- Th₆TcPb₂ (space group P6̄2m): DFT (r2SCAN) closest Th–Tc contact distance 2.91 Å, closest Th–Pb contact distance 3.35 Å
- TaSe2S (space group Cmcm): r2SCAN+rVV10 ε″ (interband, 0.5 eV) 26, ε″ (interband, 0.75 eV) 7.5, ε″ (interband, 1 eV) 8.5, ε″ (interband, 1.25 eV) 9.5, ε″ (interband, 1.5 eV) 8.2, ε″ (interband, 2 eV) 7.0
- CaAuZnGe₂ (space group I4̄m2): DFT (r2SCAN) theoretical E_gap 0.00 eV
- Hf₂Ni₅Ir (space group Pbam): DFT (r2SCAN) electronic density of states at the Fermi level N(EF) 0.53 per eV per atom
- AgInGeS4 (space group I-4): r2SCAN+rVV10 electron effective mass m* 0.27 m_e
- Y₆AtO₁₂ (space group R3̄): DFT (r2SCAN) N_4d(EF) of Y in states/(eV·Y atom) 0.004, N_6p(EF) of At in states/(eV·At atom) 0.001, N_2p(EF) of O in states/(eV·O atom) 0.041
- CsPuSn2Br8 (space group P-1): r2SCAN+rVV10 magnitude of the spin contribution to the plutonium magnetic moment in the presence of SOC 4.62 μ_B, total spin magnetic moment with spin-orbit coupling 4.85 μB per formula unit
- YHfAu₄ (space group P4/mmm): DFT (r2SCAN) colour parameter L* 76, redness (a*) 0.00, color parameter b* 3, CIE 1976 a,b chroma 3